Within HSE06 hybrid DFT, the complex formed by an oxygen vacancy and fluorine incorporated on the oxygen sublattice in monoclinic ZrO2 in P21/c, #14 (charge 0, spin 1/2, on the O site with 4 Zr at a mean 2.21 Å and the O site with 3 Zr at a mean 2.09 Å, about C1 symmetry, nucleus: Zr with 6 O at 2.09 to 2.26 Å, 3.34 Å from the atom with the most spin) (remark: not checked against measurements) is found to have a quadrupole coupling eQVzz/h of ⁹¹Zr of -37.6 MHz and a field-gradient asymmetry η of 0.74.

N on O's site in HfZrO4 in Pc (polar orthorhombic phase, Hf and Zr in alternate (001) planes, charge 0, spin 1/2, on the O site with 2 Hf and 1 Zr at a mean 2.11 Å, about C1 symmetry, nucleus: Zr with 6 O at 2.04 to 2.29 Å and 1 N at 2.20 Å, 2.2 Å from the atom with the most spin) was studied in DD-PBE0 on HSE06 geometries (remark: this charge is never the stable one), where its quadrupole coupling eQVzz/h of ⁹¹Zr equals 15.5 MHz and its net spin on the atom (in its Voronoi cell) equals -0.006 electrons.